Calculated properties

1. AlYSi, slab cut parallel to the (110) plane, about 7 Å thick (on the ordered crystal's own axes), with Cd for the outermost Al: r²SCAN DOS within ~0.2 eV of E_F 0.503 states/eV per atom
2. Ga4Co5Mn (P4/mmm): BEEF-vdW DOS within ~0.2 eV of E_F 0.541 states/eV per atom, spin polarization near the Fermi level 42.41 %, largest local magnetic moment (spin contribution) 2.902 μ_B
3. ZnCuSrGe2, slab cut parallel to the (100) plane, about 9 Å thick (on the ordered crystal's own axes), with Ag for the outermost Zn: r²SCAN DOS within ~0.2 eV of E_F 0.526 states/eV per atom
4. MoNbTaP3 (Amm2): r²SCAN DOS within ~0.2 eV of E_F 0.289 states/eV per atom
5. SrZn2Al2, (100) film, about 8 Å thick (on the ordered crystal's own axes): OFR2 (remark: doubtful) DOS within ~0.2 eV of E_F 0.470 states/eV per atom
6. AlMn2Mo, slab cut parallel to the (110) plane, about 8 Å thick, with Ga for the outermost Al: GGA-PBEsol DOS within ~0.2 eV of E_F 0.809 states/eV per atom, spin polarization near the Fermi level -29.15 %, largest local magnetic moment (spin contribution) 1.982 μ_B
7. Rh2WMg(110) surface (P4/mmm), 8.1 Å film: HSE DOS within ~0.2 eV of E_F 0.508 states/eV per atom
8. Y2ScCu3 (P4/mmm), (101) surface, 12.7 Å film: r²SCAN DOS within ~0.2 eV of E_F 0.645 states/eV per atom
9. AlRhRuNb(110) surface (P4mm), 6.3 Å film: GGA-PBEsol DOS within ~0.2 eV of E_F 0.601 states/eV per atom
10. LaPdMnGe2 (I-4m2), (100) surface, 6.4 Å film: HSE DOS within ~0.2 eV of E_F 0.396 states/eV per atom, spin polarization near the Fermi level 24.26 %, largest local magnetic moment (spin contribution) 4.136 μ_B
11. YSc5S6 (C2/m), (010) surface, 5.5 Å film: r2SCAN+SOC DOS within ~0.2 eV of E_F 0.474 states/eV per atom
12. Ti6C2N(100) surface (P42/mnm), 5.0 Å film: HSE DOS within ~0.2 eV of E_F 0.544 states/eV per atom
13. Sn2In, slab cut parallel to the (001) plane, about 7 Å thick: HSE (remark: doubtful) DOS within ~0.2 eV of E_F 0.654 states/eV per atom
14. GaLa5Se4 (I4/m): r2SCAN+D4 DOS within ~0.2 eV of E_F 0.432 states/eV per atom
15. ordered Zr0.5Ti0.5As(11-20) surface (P-3m1), 9.2 Å film: DFT-LDA DOS within ~0.2 eV of E_F 0.685 states/eV per atom
16. SnAu3La3Mg2(010) surface (Amm2), 13.1 Å film: r²SCAN DOS within ~0.2 eV of E_F 0.762 states/eV per atom